NaCaNi4As4 [P4/nmm] by r2SCAN+rVV10 -> density 6.20 g/cm³, energy above competing phases 2 meV/atom, cohesive energy 4.09 eV/atom, states at Fermi level 0.51 per eV per atom
lanthanum ferrite (LaFeO3) [I4/mcm, #140] by r2SCAN+U -> density 6.66 g/cm³, energy above competing phases 13 meV/atom; vs experimental value: LaFeO3 (orthorhombic perovskite, Pbnm setting, Pnma): density 6.656 g/cm³ (X-ray density)